DFT results

[r2SCAN meta-GGA] indium phosphide (InP), P-on-In antisite complexed with a P-on-In antisite, charge -2, C1 symmetry, local vibrational mode: the highest of 10 found about its light atoms, shared by the defect's P and P (remark: further local modes may be missing): fraction of the mode's kinetic energy on one of the two P atoms of the defect = 0.52, modal KE fraction on the other defect P = 0.34, E_kin(atom)/E_kin(mode) for one P at 2.17 Å from the defect P = 0.12, angle between ⟨111⟩ and the displacement of one of the two P atoms in the defect = 15 degrees
[r2SCAN meta-GGA] cubic yttrium oxide, H in an interstitial position complexed with a native O interstitial, charge -1, C1 symmetry, local vibrational mode: the 2nd highest of 5, a bend or wag of H across its bond to O: proportion of the vibrational mode's kinetic energy localised on the hydrogen of the defect = 0.99, vibration angle of the defect's H atom from a ⟨110⟩ direction = 7 degrees
[r2SCAN meta-GGA] 4H-SiC (P63mc), P on Si's site next to interstitial F, 4H polytype, charge 0, Cs symmetry, local vibrational mode: the highest of 2 found about its light atoms, mostly of atoms other than the defect's P and F, in a phonon gap (remark: further local modes may be missing): squared amplitude of the normalised mass-weighted eigenvector on a C atom 1.85 Å from the defect P, larger of 2 such values = 0.31, fraction of the mode's kinetic energy on a C atom 1.85 Å from the defect's P atom (smaller fraction of 2 such atoms) = 0.20, kinetic energy fraction of the mode localized on a C neighbor at 2.29 Å from the defect F = 0.18, proportion of the vibrational mode's kinetic energy localised on the phosphorus of the defect = 0.07, kinetic energy fraction of the mode localized on a C neighbor at 1.82 Å from the defect P = 0.04
[r2SCAN meta-GGA] gallium nitride (GaN), Sc incorporated on the Ga sublattice complexed with a native N interstitial, charge +2, Cs symmetry, local vibrational mode: the 3rd highest of 3, in a phonon gap: modal KE fraction (N neighbor, 1.18 Å from defect N) = 0.39, proportion of the vibrational mode's kinetic energy localised on the nitrogen of the defect = 0.36, kinetic energy fraction of the mode localized on a Sc neighbor at 2.31 Å from the defect N = 0.09, kinetic energy fraction of the mode localized on a Ga neighbor at 2.02 Å from the defect N = 0.04, inclination to the c axis of the motion of the nitrogen atom in the defect = 26 degrees